Calculated properties

The band of the symmetric Si-H stretch of SiH3 bonded to Ge (mixed with the antisymmetric Si-H stretch of SiH3 bonded to Si; 2 modes per cell) at the reacting site after the step Si2H6(g) → SiH3* + SiH3* (at neighbouring atoms of two dimers in one row (bare Si and bare Ge)) on Si (001) (2×1 phase, H-capped elsewhere) (cell area 2.4 nm²) was studied in PBEsol (remark: not checked against measurements; the product may have lower forms), where its infrared intensity (per cell, field normal to the surface) equals 22 km/mol.